First-principles data

DFT (r2SCAN) predicts that the (100) surface of As8MgO32Sr3Zr4 [No. 8] has a surface energy per unit area of 0.55 J m⁻².
DFT (r2SCAN) gives the (100) surface of Nb4ZnSi [P4/mcc] a surface energy per unit area of 2.42 J m⁻².
r²SCAN+rVV10 predicts that the (116) surface of Al4Bi2SnTe [No. 121] has a surface energy per unit area of 0.69 J m⁻².
r²SCAN+rVV10 predicts that the (011) surface of thallium magnesium chloride [No. 62] has a surface energy per unit area of 0.47 J m⁻².
DFT (r2SCAN) predicts that the (211) surface of Co4Ga4Ho3 [No. 217] (spin-paired calculation) has a surface energy per unit area of 1.67 J m⁻².
r²SCAN+rVV10 gives the (02-21) surface of RuSc2Zn3 [No. 166] a surface energy per unit area of 1.73 J m⁻².
DFT (r2SCAN) gives the (10-10) surface of GeNTi2 [No. 194] a surface energy per unit area of 1.47 J m⁻².
DFT-PBEsol gives the (102) surface of BaMg4Si3 [No. 123] a surface energy per unit area of 0.78 J m⁻².